{"formula": "CdSc2Zr", "sg": "P4/mmm, no. 123", "case": "+1.5% (001) biaxial strain", "xc": "PET-OMat-S (machine-learned potential)", "atomic volume [Å^3/atom]": 23.3}
{"formula": "C6H28N6S6Si2", "sg": "P-1, no. 2", "xc": "r2SCAN", "minimum optical phonon frequency ω_min at the Γ point (imaginary modes negative) [cm^-1]": 42.81, "average ε_∞": 3.086, "mean long-wavelength refractive index": 1.757}
{"formula": "Ba3Lu2Se6", "sg": "I4/mmm, no. 139", "xc": "HSE06", "strong-absorption edge at α = 10 × 10⁴ cm⁻¹ [eV]": 3.485, "reflectance at 589 nm [%]": 17.82, "refractive index at 589 nm": 2.461, "extinction coefficient k at 589 nm": 0.000, "refractive index at 193 nm": 2.149, "extinction coefficient k at 193 nm": 1.559}
{"formula": "Nb2MnFeIr2Al2", "sg": "P-4m2, no. 115", "xc": "r2SCAN", "E_form [eV per atom]": -0.55}
{"formula": "Ta2VO6", "sg": "P4_2/mnm, no. 136", "xc": "LAK", "remark": "not the ground state", "net magnetic moment μ [μ_B/atom]": 0.33}
{"formula": "SrAu2Ga2", "sg": "P4/nmm, no. 129", "xc": "HISS+SOC", "D(E) averaged from about 0.2 eV below to about 0.2 eV above E_F [states/eV per atom]": 0.352}
{"formula": "Ba2ZnAsSb", "sg": "Cmc2_1, no. 36", "xc": "PET-OMAD-S (machine-learned potential)", "K_0 [GPa]": 31}
{"formula": "CoNi3Se4", "sg": "P-43m, no. 215", "case": "-1.5% biaxial strain parallel to (110), zero out-of-plane strain", "xc": "mBEEF", "net magnetic moment μ [μ_B/atom]": 0.15}
{"formula": "ordered Hf0.5Zr1.5PbAs", "sg": "P-3m1, no. 164", "case": "P-3m1-type order, 17% pairs of dissimilar atoms", "xc": "mBEEF", "D(E) averaged from about 0.4 eV below to about 0.4 eV above E_F [states/eV per atom]": 0.667}
{"formula": "LiCuBi2O2S2", "sg": "P-4m2, no. 115", "xc": "r2SCAN+D3(BJ)", "crystal density [g/cm3]": 7.676, "average nearest-neighbor distance [Å]": 2.342, "lattice parameter along the a axis [Å]": 3.872, "c-axis length [Å]": 8.432, "Li-site bond length averaged over the 8 nearest neighbours [Å]": 2.556}
{"formula": "Ba5Hf4Se13", "sg": "I4/mmm, no. 139", "case": "constrained to the Ba5Hf4S13 lattice", "xc": "HSE06", "calculated electronic band gap [eV]": 0.28}
{"formula": "C18H8B2N4O4", "sg": "P-1, no. 2", "case": "2 GPa", "xc": "rVV10", "minimum optical phonon frequency ω_min at the Γ point (imaginary modes negative) [cm^-1]": 41.89}
{"formula": "Ca9Te2SeC9", "sg": "P-62m, no. 189", "xc": "PBEsol", "atomic volume [Å^3/atom]": 19.5}
{"formula": "CsKUBr6", "sg": "F-43m, no. 216", "case": "+1.5% biaxial strain parallel to (111), zero out-of-plane strain", "xc": "HSE03", "net magnetic moment μ [μ_B/atom]": 0.22}
{"formula": "Sc4PSeS2", "sg": "P2/m, no. 10", "case": "-2% (100) biaxial strain", "xc": "r2SCAN", "atomic volume [Å^3/atom]": 18.3}
{"formula": "Mg4Sb2N", "sg": "I4/mmm, no. 139", "xc": "r2SCAN", "calculated electronic band gap [eV]": 0.00}
{"formula": "WCrPt2", "sg": "Cmmm, no. 65", "xc": "PBEsol", "remark": "not the ground state", "atomic volume [Å^3/atom]": 14.3}
{"formula": "MnAu2", "sg": "C2/m, no. 12", "case": "constrained to the MnPd2 lattice", "xc": "PBEsol+DMFT", "largest screened d-shell local moment in the paramagnetic phase [μB]": 3.735, "largest instantaneous d-shell magnetic moment [μB]": 3.837}
{"formula": "Mn3Al2B2", "sg": "Cmmm, no. 65", "case": "ferromagnetic configuration", "xc": "r2SCAN", "net magnetic moment μ [μ_B/atom]": 0.53}
{"formula": "Sr4CaSnS6", "sg": "C2/m, no. 12", "xc": "HSE06", "calculated electronic band gap [eV]": 2.87}
{"formula": "TaPt4Ni4", "sg": "I4/mmm", "xc": "EAM (force field)", "elastic constant C44 [GPa]": 84.51, "ν (Hill average)": 0.366, "longitudinal acoustic velocity (polycrystalline average) [km s⁻¹]": 4.239, "v_t (polycrystal) [km s⁻¹]": 1.947, "elastic Debye temperature θ_D [K]": 275.6}
{"formula": "ordered KLi2Sb0.5As0.5", "sg": "Pmm2, no. 25", "case": "+1.5% (001) biaxial strain", "xc": "r2SCAN", "calculated electronic band gap [eV]": 1.22}
{"formula": "La2Pt3Zn3", "sg": "Amm2, no. 38", "xc": "MACE-MPA-0 (machine-learned potential)", "K_0 [GPa]": 76}
{"formula": "CsAs4N3O6", "sg": "P6/mmm, no. 191", "case": "[1-100]–[11-20] shear strain: +5.4%", "xc": "PBEsol", "strain energy [meV per atom]": 5.905, "shear stress τ [GPa]": 1.984}
{"formula": "TiAgGa", "sg": "P6_3/mmc, no. 194", "case": "+1.5% (0001) biaxial strain", "xc": "PBEsol", "atomic volume [Å^3/atom]": 16.2}
{"formula": "PbZnSSe", "sg": "R3m, no. 160", "case": "2 GPa", "xc": "rev-vdW-DF2", "remark": "doubtful: the gap is so narrow that the bands may be inverted", "hole effective mass m_h* harmonically averaged over directions [mₑ]": 0.406}
{"formula": "TlAgSe", "sg": "P4/nmm, no. 129", "xc": "rev-vdW-DF2", "elastic constant C11 [GPa]": 49.42, "elastic constant C12 [GPa]": 22.02, "elastic constant C13 [GPa]": 31.14, "elastic constant C33 [GPa]": 39.68, "elastic constant C44 [GPa]": -0.90}
{"formula": "CdIn2SiO6", "sg": "R3, no. 146", "case": "under uniaxial strain of +4.5% in the [0001] direction", "xc": "HSE06", "calculated electronic band gap [eV]": 2.79}
{"formula": "Mn2Pt3Al", "sg": "P4mm, no. 99", "xc": "r2SCAN", "D(E) averaged from about 0.2 eV below to about 0.2 eV above E_F [states/eV per atom]": 0.527, "spin polarization near the Fermi level [%]": -9.79, "largest local magnetic moment (spin contribution) [μB]": 3.959}
{"formula": "Ta7Ni", "sg": "Im-3m, no. 229", "case": "+2.25% (110) biaxial strain", "xc": "EAM (force field)", "strain energy [meV per atom]": 13.80, "mean biaxial stress (tension positive) [GPa]": 5.496}
{"formula": "GaBi3Se2Te4", "sg": "Imm2, no. 44", "xc": "r2SCAN", "D(E) averaged from about 0.2 eV below to about 0.2 eV above E_F [states/eV per atom]": 0.490}
{"formula": "Y2Cu2Te", "sg": "P-6m2, no. 187", "xc": "HSE06", "E_form [eV per atom]": -0.78}